Computed values

Li incorporated on the Al sublattice in α-Al2O3 (net magnetization 1 μB (q = +1), 0 μB (q = 0)) was studied in HISS (remark: such barriers missed their lab check, and real ones can be far lower), where its classical barrier to hole trapping by the defect in charge state 0, from configuration-coordinate curves equals 0.01 eV and its hole capture barrier from Marcus theory (initial charge state 0) equals 0.02 eV.
Within DD-r²SCAN, Pt on Zr's site in monoclinic ZrO2 in P21/c (net spin 0 μB at charge 0 and 1 μB at charge -1) (remark: one charge is never the lowest (negative U); the host also self-traps holes; such barriers missed their lab check, and real ones can be far lower) is found to have a classical barrier to hole trapping by the defect in charge state -1, from configuration-coordinate curves of 0.85 eV and a hole capture barrier from Marcus theory (initial charge state -1) of 0.75 eV.
Mg incorporated on the Ga sublattice adjacent to the Ga vacancy in gallium nitride (GaN) (net magnetization 2 μB (q = -2), 1 μB (q = -3)) was studied in HISS (remark: the pair isn't bound at some charges; from an extrapolated curve; such barriers missed their lab check, and real ones can be far lower), where its classical barrier to hole trapping by the defect in charge state -3, from configuration-coordinate curves equals 1.51 eV.
Na on Al's site in wurtzite AlN in P63mc (net spin 2 μB at charge +2 and 3 μB at charge +1) was studied in DD-r²SCAN (remark: the spin is unsure; may be a broken-symmetry spin state; the carrier changes its orbital on the way; such barriers missed their lab check, and real ones can be far lower), where its classical barrier to hole trapping by the defect in charge state +1, from configuration-coordinate curves equals 0.00 eV and its hole capture barrier from Marcus theory (initial charge state +1) equals 0.00 eV.
Within DFT-r2SCAN, Sb incorporated on the Y sublattice in bixbyite Y2O3 (at the Y site with 6 O neighbors (average distance 2.28 Å), spin moment 1 μB in the -3 charge state and 0 μB in the -4 charge state) (remark: it has rearranged away from the named sites; one charge is never the lowest (negative U); the same atoms are lower as another defect; such barriers missed their lab check, and real ones can be far lower) is found to have a ΔEb for electron capture, q = -3 (classical, from potential energy curves along the configuration coordinate) of 0.11 eV and an Eb (Marcus), electron capture, q = -3 of 0.11 eV.
A native O interstitial in ferroelectric orthorhombic HfO2 (net magnetization 1 μB (q = -1), 0 μB (q = -2)) was studied in HISS (remark: one charge is never the lowest (negative U); such barriers missed their lab check, and real ones can be far lower), where its ΔEb for electron capture, q = -1 (classical, from potential energy curves along the configuration coordinate) equals 0.77 eV, its Eb (Marcus), electron capture, q = -1 equals 1.06 eV and its hole capture barrier from Marcus theory (initial charge state -2) equals 0.03 eV.
The Ga vacancy adjacent to H in an interstitial position in gallium arsenide (GaAs) (net magnetization 1 μB (q = -1), 0 μB (q = -2)) was studied in DD-r²SCAN (remark: from an extrapolated curve; such barriers missed their lab check, and real ones can be far lower), where its classical barrier to hole trapping by the defect in charge state -2, from configuration-coordinate curves equals 0.48 eV.
Within DFT-HSE06, Ga on Hf's site next to a vacancy of O in HfZrO4 in Pc (on the O site with 2 Hf + 1 Zr neighbours at a mean 2.11 Å, net spin 1 μB at charge 0 and 0 μB at charge -1) (remark: one charge is never the lowest (negative U); one vibration describes it poorly; the host also self-traps holes; such barriers missed their lab check, and real ones can be far lower) is found to have a classical barrier to hole trapping by the defect in charge state -1, from configuration-coordinate curves of 0.81 eV and a hole capture barrier from Marcus theory (initial charge state -1) of 0.43 eV.
Within DFT-r2SCAN, Mg on Sn's site in rutile SnO2 in P42/mnm (net spin 1 μB at charge -1 and 0 μB at charge -2) (remark: such barriers missed their lab check, and real ones can be far lower) is found to have a ΔEb for electron capture, q = -1 (classical, from potential energy curves along the configuration coordinate) of 0.32 eV.
Within HISS, a C-on-Si antisite defect adjacent to the Si vacancy in 4H-SiC in P6_3mc (h-site Si next to h-site Si, N↑ − N↓ equivalent to 1 μB with defect charge +1 and 0 μB with defect charge 0) (remark: the same atoms are lower as another defect; may be a broken-symmetry spin state; the spin is unsure; the carrier changes its orbital on the way; from an extrapolated curve; such barriers missed their lab check, and real ones can be far lower) is found to have a ΔEb for electron capture, q = +1 (classical, from potential energy curves along the configuration coordinate) of 0.20 eV.
Within HISS, P incorporated on the Si sublattice adjacent to O in an interstitial position in β-Si3N4 (M_tot = 0 μ_B at q = +1, M_tot = 1 μ_B at q = 0, metastable state at q = +1) (remark: it has rearranged away from the named sites; a lower electronic state was found; the pair isn't bound at some charges; the carrier changes its orbital on the way; one vibration describes it poorly; such barriers missed their lab check, and real ones can be far lower) is found to have a classical barrier to hole trapping by the defect in charge state 0, from configuration-coordinate curves of 0.62 eV.
Tc at a substitutional site in Si (net magnetization 2 μB (q = +1), 1 μB (q = 0)) was studied in DD-r²SCAN (remark: such barriers missed their lab check, and real ones can be far lower), where its classical barrier to hole trapping by the defect in charge state 0, from configuration-coordinate curves equals 0.00 eV and its hole capture barrier from Marcus theory (initial charge state 0) equals 0.00 eV.
S incorporated on the O sublattice adjacent to Sn incorporated on the Si sublattice in alpha-quartz SiO2 (M_tot = 1 μ_B at q = +3, M_tot = 0 μ_B at q = +2, metastable state at q = +3) was studied in DD-r²SCAN (remark: it has rearranged away from the named sites; one charge is never the lowest (negative U); an unsure charge correction; such barriers missed their lab check, and real ones can be far lower), where its classical barrier to hole trapping by the defect in charge state +2, from configuration-coordinate curves equals 0.05 eV and its hole capture barrier from Marcus theory (initial charge state +2) equals 0.04 eV.
Within HISS, Mg on Ga's site next to a vacancy of Ga in beta-Ga2O3 in C2/m (on the Ga site with 4 O neighbours at a mean 1.84 Å and the Ga site with 6 O neighbours at a mean 2.00 Å, net spin 2 μB at charge -2 and 1 μB at charge -3, in a metastable form at charge -3) (remark: the pair isn't bound at some charges; its two charges lie on unlike sites; such barriers missed their lab check, and real ones can be far lower) is found to have a ΔEb for electron capture, q = -2 (classical, from potential energy curves along the configuration coordinate) of 0.08 eV and an Eb (Marcus), electron capture, q = -2 of 0.08 eV.
Within DFT-HSE06, the Ti vacancy in tetragonal SrTiO3 (net magnetization 1 μB (q = -3), 0 μB (q = -4)) (remark: one charge is never the lowest (negative U); depends on the cell's size; may include a distortion of the host itself; such barriers missed their lab check, and real ones can be far lower) is found to have a ΔEb for electron capture, q = -3 (classical, from potential energy curves along the configuration coordinate) of 0.14 eV.
Within HISS, Bi at a substitutional site adjacent to S at a substitutional site in Ge (net magnetization 0 μB (q = +1), 1 μB (q = 0)) (remark: it has rearranged away from the named sites; one charge is never the lowest (negative U); from an extrapolated curve; such barriers missed their lab check, and real ones can be far lower) is found to have a ΔEb for electron capture, q = +1 (classical, from potential energy curves along the configuration coordinate) of 0.00 eV and a classical barrier to hole trapping by the defect in charge state 0, from configuration-coordinate curves of 0.15 eV.